Simulation summary

BiPbO2F [P2_1/m, no. 11] was studied in HSE06 hybrid DFT, where its computed widest gap in the density of states around E_F equals 3.232 eV and its computed energy gap between occupied and unoccupied states equals 3.232 eV. Within PBEsol+DMFT, Cl substituting for P (Cl_P) (next to 3 Mn and 6 Rh) in RhMnP [P-62m, no. 189] (1 in 9) is found to have a largest paramagnetic-state d-shell local moment at long times of 3.704 Bohr magnetons and a largest instantaneous d-shell moment m_inst of 3.825 Bohr magnetons. Fe2Se2S [C2] was studied in GGA-PBEsol, where its mean atomic volume equals 14.7 Å³/atom. Within GGA-PBEsol, Mn substituting for Cu (Mn_Cu) in Cu3AsS4 [P-43m, no. 215] (1 in 12) is found to have a density of states N(E) averaged over approximately E_F ± 0.4 eV of 0.390 states/eV per atom, a spin polarisation of the electronic states near the Fermi level of 15.85 %, a total spin magnetic moment of the cell of 2.416 Bohr magnetons and a maximum site-projected spin moment of 2.358 Bohr magnetons. A two-dimensional (2D) nanosheet of LaOAt [P4/nmm, no. 129] (2 layers) was studied in HSE06+D3, where its electron affinity (EA) equals 2.21 eV. AlZn2Pd6La3(10-10) surface [P-3m1, no. 164] (9.8 Å film) was studied in HSE06 hybrid DFT, where its density of states N(E) averaged over approximately E_F ± 0.2 eV equals 0.480 states/eV per atom. Al3NiCu [Cmcm, no. 63] was studied in r2SCAN meta-GGA (remark: doubtful), where its cell parameter along the b axis equals 16.82 Å. Zr4Se2Te3S3 [Cm, no. 8] was studied in optB88-vdW (remark: doubtful: it includes the strain energy of another functional's geometry), where its formation enthalpy equals -1.34 eV atom⁻¹. Within TASK, CuRb5Sb2 [R-3m, no. 166] (remark: doubtful) is found to have a directionally averaged hole effective mass (harmonic mean) of 1.860 m₀. Al12NbTi3 [Im-3m, no. 229] was studied in SCAN (remark: doubtful: it includes the strain energy of another functional's geometry), where its ΔE_mix vs. Pm-3m TiAl3 and Pm-3m NbAl3 equals 0.324 meV atom⁻¹. Within GGA-PBEsol, the (110) surface of HfTa3Si2 [Fmm2] (4.4 Å film) is found to have a work function φ of 4.05 eV. Ag substituting for Pb (Ag_Pb) (3-fold site) in Pb3O4 (lead tetroxide) [P4_2/mbc, no. 135] (1 in 12) was studied in DFT-LDA (remark: doubtful: it includes the strain energy of another functional's geometry), where its substitutional energy equals 3.19 eV. Within r²SCAN-L, In6Ga12As3BiSb14 [P31m, no. 157] is found to have a computed energy gap between occupied and unoccupied states of 0.000 eV. Within r2SCAN meta-GGA, Ge substituting for Bi (Ge_Bi) in Bi4Au3La3 [I-43d, no. 220] (1 in 16) is found to have a cell parameter a of 10.37 Å, a mean dopant–neighbour distance over the 3 closest atoms of 2.660 Å and an atomic volume change ΔΩ/Ω_0 of -0.791 %. Within MACE-MPA-0 (machine-learned potential), neutral Cu on the In site (Cu_In) in InCu2ScO4 [R-3m, no. 166] (32-atom cell, from the pure elements) is found to have an E_form of 2.96 eV. Within r2SCAN meta-GGA, Ag3Ti3Hf3HgMg2 [Cmm2, no. 35] is found to have a polycrystalline P-wave velocity of 4.178 km/s, a polycrystalline shear wave velocity of 2.279 km/s and a Debye characteristic temperature from elastic data of 282.8 K. Within r2SCAN meta-GGA, ordered CdS0.2Te0.8 [Cm, no. 8] is found to have a cell parameter a of 7.876 Å, a cell parameter along the b axis of 4.547 Å and a unit cell dimension c of 18.75 Å. Within HSE06 hybrid DFT, neutral Ni on the Ge site (Ni_Ge) (4-fold site) in NiPt4Ba2Ge3 [P-4m2, no. 115] (30-atom cell) is found to have a density of states N(E) averaged over approximately E_F ± 0.4 eV of 0.467 states/eV per atom. A neutral Hf monovacancy (V_Hf) in ZrHfCS [R3m, no. 160] (28-atom cell, from the pure elements) was studied in r2SCAN meta-GGA, where its E_form equals 4.96 eV. CuIrMg3(001) surface [Cmcm, no. 63] (8.9 Å film) was studied in HSE06 hybrid DFT (remark: doubtful: it includes the strain energy of another functional's geometry), where its E_surf equals 1.13 J m-2. Within GGA-PBEsol, NbZr3HfN5(010) surface [Imm2, no. 44] (6.8 Å film) is found to have a density of states N(E) averaged over approximately E_F ± 0.2 eV of 0.372 states/eV per atom. A two-dimensional (2D) nanosheet of GeBi2S2Te2 [R3m, no. 160] (2 layers) was studied in DFT-LDA (remark: doubtful), where its work function φ equals 4.17 eV. Within WC, Bi substituting for Mg (Bi_Mg) in α-PbO2-type magnesium difluoride (1 in 8) is found to have a total spin magnetic moment of the cell of 1 Bohr magnetons and a maximum site-projected spin moment of 0.642 Bohr magnetons. Y2Sc2CSn2 [I4/mmm, no. 139] was studied in GGA-PBEsol (remark: without LO-TO splitting), where its highest optical phonon frequency at Γ equals 505 1/cm. half-Heusler BiAuCa was studied in GGA-PBEsol, where its density of states N(E) averaged over approximately E_F ± 0.4 eV equals 0.141 states/eV per atom. Within r2SCAN meta-GGA, a neutral Pb vacancy (4-fold site) in Pb4F7I [Cmcm] (24-atom cell, from the pure elements) is found to have an E_form of 5.69 eV. Within r²SCAN+D3(BJ)+SOC, Te substituting for As (Te_As) (site 5 of 6) in AlGa2B3As6 [P1, no. 1] (1 in 24) (remark: doubtful: it includes the strain energy of another functional's geometry) is found to have a substitutional energy of 1.70 eV. VRbOI4 [C2/m, no. 12] was studied in HSE06+D3(BJ), where its net spin moment equals 0.19 μ_B/atom. A neutral Au-on-Zn antisite (site 3 of 3) in Y2Au4Zn5 [Fmmm] (33-atom cell) was studied in r²SCAN+SOC, where its density of states N(E) averaged over approximately E_F ± 0.4 eV equals 0.347 states/eV per atom. Within r2SCAN meta-GGA, S substituting for B (S_B) in AlB2-type titanium diboride (1 in 16) is found to have a substitutional energy of 4.56 eV. Cu2Ni3Co2Ru [C2/m, no. 12] was studied in r2SCAN meta-GGA, where its formation enthalpy equals 0.12 eV atom⁻¹. Pb substituting for As (Pb_As) (site 4 of 4) in Ni3Zr2Hf2As8 [P-4m2, no. 115] (12.5% Pb) was studied in r²SCAN+rVV10, where its density of states N(E) averaged over approximately E_F ± 0.4 eV equals 0.479 states/eV per atom.